First-principles data

A two-dimensional (2D) nanosheet of S1 Se3 Sn1 Zr1 was studied in DFT (PBE) (remark: doubtful: it includes the strain energy of another functional's geometry), where its mixing enthalpy ΔH_mix with respect to ZrSnSe4 and ZrSnS4 in the same 2D structure equals 7.243 meV atom⁻¹.

A two-dimensional (2D) nanosheet of S3 Se1 Sn1 Zr1 was studied in DFT-LDA, where its mixing enthalpy ΔH_mix with respect to ZrSnSe4 and ZrSnS4 in the same 2D structure equals 2.730 meV atom⁻¹.